DFT results

trigonal CdPtF6 in P-31c was studied in r²SCAN+rVV10 (remark: doubtful), where its hole mass (harmonic mean over directions) equals 6.137 m_e.
orthorhombic Ca2Ga2O5 in Ima2 (+2% biaxial strain in the (001) plane, other dimensions held) was studied in PBEsol (remark: doubtful), where its hole mass (harmonic mean over directions) equals 1.069 m_e.
Within SG4, C2H3AgClN in P21/m (at 1.5 GPa) is found to have a hole mass (harmonic mean over directions) of 2.381 m_e.
rhombohedral ZnPb4S4Se in R3m was studied in r2SCAN, where its hole mass (harmonic mean over directions) equals 0.427 m_e.
rhombohedral MgPb4S3Se2 in R3m was studied in SCAN+rVV10, where its hole mass (harmonic mean over directions) equals 0.856 m_e.
Within PBEsol, monoclinic SnGa4S7 in Pc is found to have a hole mass (harmonic mean over directions) of 1.293 m_e.
Within SCAN, FrKGaAgCl6 in F-43m (remark: doubtful) is found to have a hole mass (harmonic mean over directions) of 0.713 m_e.
orthorhombic Pb3STe2 in Immm (+3% biaxial strain in the (010) plane, other dimensions held) was studied in GLLB-SC, where its hole mass (harmonic mean over directions) equals 0.174 m_e.